Simulation summary

Compound & Space group & System & Theory & Remark & Result \\
\hline
orthorhombic InAl$_{3}$AsSb$_{3}$ & #38 & Ge substitutional on Al (next to 1 As and 3 Sb), 1 in 12 & DFT-PBEsol & doubtful & energy of substitution 1.1 eV \\
tetragonal SmRh$_{2}$B$_{2}$C & #139 & - & DFT-PBEsol & - & cell parameter a 3.778 Å; c-axis length 10.32 Å; calculated density 8.784 g/cm³; mean NN distance 1.919 Å; minimum interatomic distance 1.495 Å \\
cubic Ti$_{2}$MoCo & #225 & vanadium substitutional on Ti, 1 in 16 & DFT-HSE06 & - & density of states within about 0.4 eV of the Fermi energy 0.455 states/eV per atom \\
trigonal Ge$_{3}$N$_{4}$ & #159 & Nb substitutional on Ge (site 2 of 2), 1 in 12 & DFT-HSE06 & doubtful: it includes the strain energy of another functional's geometry & energy of substitution -0.2 eV \\
monoclinic AgAs$_{2}$ & #14 & (001) surface, 11.6 Å film & DFT-r2SCAN & - & mean NN distance 2.434 Å; film thickness t from the outermost nuclear positions 11.01 Å; minimum interatomic distance 2.272 Å \\
tetragonal Sr$_{3}$Mg$_{2}$Cd$_{2}$La & #107 & - & OFR2 & doubtful: it includes the strain energy of another functional's geometry & E$_{mix}$ (ref. Sr$_{3}$Mg$_{4}$La and Sr$_{3}$Cd$_{4}$La, both P4/mmm) 11.44 meV atom⁻¹ \\
monoclinic SrCa$_{3}$S$_{2}$Cl$_{4}$ & #6 & - & HSE06+D3(BJ) & - & calculated bandgap energy 4.8 eV \\
WC-type NbN & #187 & Ru substitutional on Nb, 1 in 18 & DFT-r2SCAN & - & energy of substitution 3.8 eV \\
Ra2GeO4 & I4/mmm & (001) surface, 20.0 Å film & DFT-r2SCAN & - & calculated bandgap energy 2.3 eV \\
orthorhombic Ta$_{4}$ScV$_{7}$ & #35 & close pair & DFT-r2SCAN & - & closest separation of the Sc atom pair 2.635 Å \\
Sc$_{4}$GeS$_{3}$ & - & slab model of the (100) surface, about 8 Å thick, with Y for the outermost Sc & DFT-HSE06 & - & calculated bandgap energy 0.0 eV \\
PdAuAl$_{4}$ & - & slab model of the (101) surface, about 14 Å thick ({111} on the underlying cubic axes), with Sn for the outermost Al & DFT-PBEsol & - & electron work function 4.3 eV \\
L12 NbIr$_{3}$ & - & vanadium substitutional on Ir, 1 in 24 & DFT-r2SCAN & - & cell parameter a 3.899 Å; average distance from the dopant site to its 12 nearest neighbors 2.747 Å; ΔV$_{atom}$/V$_{atom}$ -0.047 % \\
rhombohedral LaZnPS & #166 & (11-20) surface, 8.6 Å film & DFT-HSE06 & - & calculated bandgap energy 2.3 eV \\
Cd4ZnSeTe4 & Cm & neutral Cd vacancy (site 2 of 4), 30-atom cell, from the pure elements & DFT (LDA) & doubtful: it includes the strain energy of another functional's geometry & formation enthalpy 2.7 eV \\
trigonal In$_{5}$AlN$_{2}$As$_{4}$ & #156 & neutral N monovacancy (4-fold site), 36-atom cell & DFT (LDA) & - & density of states within about 0.4 eV of the Fermi energy 0.168 states/eV per atom \\